Simulation summary

Q: What does DFT (r2SCAN) give for a dilute P solute in TiV2C in Cmcm?
A: The heat of solution of P on C's site is -2.76 eV, the heat of solution of P on C's site at saturation is 0.42 eV and the change of volume by one atom of P on C's site is 8.8 Å³.

Task: estimate the HSEsol result for Bi11In20GaSe48 in F222.
Answer: calculated least direct gap 1.54 eV, calculated band gap with spin-orbit coupling 1.25 eV, density 6.26 g/cm³ and energy above competing phases 101 meV/atom

Q: What does DFT (r2SCAN) give for iron cobalt boride (FeCoB2) in Pmc2_1?
A: The formation energy is -0.2 eV/atom.

Task: estimate the DFT (r2SCAN) result for the (2-1-12) face of zirconium nitride (Zr6N) in P-31m.
Answer: surface energy 1.9 J/m2

Task: estimate the r2SCAN+rVV10 result for GeTe in Cmc2_1.
Answer: density 6.22 g/cm³ and cohesive energy 3.32 eV/atom
As measured, GeTe (R3m) has a cohesive energy of 589 kJ/mol (heats of formation). As measured, GeTe (rhombohedral, low-temperature, R3m) has a density of 6.2 g/cm³ (experimental density).

Task: estimate the r2SCAN+rVV10 result for the (001) face of Cd3SiO5 in P4/nmm.
Answer: surface energy 1.4 J/m2

Q: What does r2SCAN+rVV10 give for NaMg4As3O12 in I-42d (face: (1 0 3))?
A: The surface energy of the lowest termination of (103) is 1.17 J/m².

Task: estimate the DFT (r2SCAN) result for HgMgSi2As4 in I-4.
Answer: shear modulus 34 GPa and Young's modulus 86 GPa

Q: What does r2SCAN, against HSE06's band edges give for interstitial O in K2NiF4-type Ca2SiO4 in I4/mmm?
A: The defect's donor level, below the conduction-band bottom is 5.39 eV, the defect's acceptor level, above the valence-band top is 3.05 eV and the defect's deepest level, from the nearer band edge is 3.05 eV.

Q: What does r2SCAN+U+rVV10 give for MnGeBr4 in C2/m?
A: The formation energy is -0.9 eV/atom.

Task: estimate the DFT (r2SCAN) result for the (110) surface of ZrNb2N in P4/nmm.
Answer: surface energy 2.0 J/m2

Task: estimate the the study of adsorption in HSE06+D4 (starting from r2SCAN+rVV10's structures) result for the (001) face of TlAsSe3 in P2_1.
Answer: adsorption energy of O by HSE06+D4 1.50 eV, adsorption energy of S by HSE06+D4 0.55 eV and adsorption energy of O less that of S by HSE06+D4 0.944 eV